DFT results

According to PBE0-D3(BJ), the gas-phase reaction Ti(CH3CH(CH3)O)4 → TiH(CH3CH(CH3)O)3 + CH3C(CH3)O (remark: not checked against measurements) has a reaction enthalpy at 298 K of 203.9 kJ/mol and an entropy of reaction at 298 K and 1 bar of 198 J/(mol K).
According to ωB97M-V//PBE0-D3(BJ), the gas-phase reaction SnCl3(NEtMe) → SnHCl3 + MeN=CHMe (remark: not checked against measurements) has a reaction enthalpy at 298 K of 80.9 kJ/mol, a Gibbs energy change on reaction at 298 K and 1 bar of 31 kJ/mol, a Gibbs energy change on reaction at 500 K and 1 bar of -6 kJ/mol and a Gibbs energy change on reaction at 700 K and 1 bar of -42 kJ/mol.
At the ωB97M-V//PBE0-D3(BJ) level, the gas-phase reaction Al(N(CH3)2)2(hfac) → Al(CH3NCH2)(hfac) + HN(CH3)2 (hfac: hexafluoroacetylacetonate) (remark: not checked against measurements) shows a reaction enthalpy at 298 K of 296.7 kJ/mol.
At the r²SCAN-D4//ωB97X-D3(BJ) level, the gas-phase ligand exchange Ni(CH2CHCH2)Cp + AlCl3 → Ni(CH2CHCH2)Cl + AlCpCl2 (remark: not checked against measurements) shows an enthalpy of reaction at 298 K of 108.3 kJ/mol.
At the CCSD(T)//PBE0-D3(BJ) level, the gas-phase reaction Bi(OMe)3 → BiH(OMe)2 + HCHO (remark: not checked against measurements) shows a reaction enthalpy at 298 K of 125.8 kJ/mol.
At the r²SCAN-D4//ωB97X-D3(BJ) level, the gas-phase reaction Ru(C2H5)Cp(CO) + Si(OH)2(OSiH3)2 → RuH(OSi(OH)(OSiH3)2)(C2H5)Cp(CO) (second reactant: a molecular model of a geminal silanol; surface modeled: silica) (remark: not checked against measurements; a species has a lower, rearranged form) shows an enthalpy of reaction at 298 K of 1.3 kJ/mol.
According to ωB97M-V//PBE0-D3(BJ), the gas-phase reaction SiH3(tBu) → SiH4 + Me2C=CH2 (remark: not checked against measurements) has a reaction enthalpy at 298 K of 99.8 kJ/mol, a Gibbs energy change on reaction at 298 K and 1 bar of 54 kJ/mol, a Gibbs energy change on reaction at 500 K and 1 bar of 24 kJ/mol and a Gibbs energy change on reaction at 700 K and 1 bar of -6 kJ/mol.
At the ωB97M-V//PBE0-D3(BJ) level, the gas-phase reaction Cu(NEt2) → Cu(NHEt) + C2H4 (remark: not checked against measurements) shows a reaction enthalpy at 298 K of 80.3 kJ/mol, a Gibbs energy change on reaction at 298 K and 1 bar of 31 kJ/mol, a Gibbs energy change on reaction at 500 K and 1 bar of -4 kJ/mol and a Gibbs energy change on reaction at 700 K and 1 bar of -38 kJ/mol.
At the ωB97M(2)//PBE0-D3(BJ) level, the gas-phase reaction TeBr2 + H2O → TeBr(OH) + HBr (remark: not checked against measurements) shows a reaction enthalpy at 298 K of 66.8 kJ/mol.
According to r²SCAN-D4//PBE0-D3(BJ), the gas-phase reaction SiCl3I → SiCl3 + I has a reaction enthalpy at 298 K of 283.6 kJ/mol.
According to r²SCAN-D4//ωB97X-D3(BJ), the gas-phase protolysis Rh(acac)3 + HCl → Rh(acac)2Cl + Hacac (Hacac: acetylacetone (enol), acac: acetylacetonate) (remark: the same calculation in ωB97M-V missed its lab check on transition metals' reaction enthalpies) has an enthalpy of reaction at 298 K of 88.2 kJ/mol.
At the ωB97M(2)//PBE0-D3(BJ) level, the gas-phase reaction WO2Br2 → WOBr2 + O (remark: not checked against measurements; a ground state's spin is unsure) shows a reaction enthalpy at 298 K of 689.6 kJ/mol.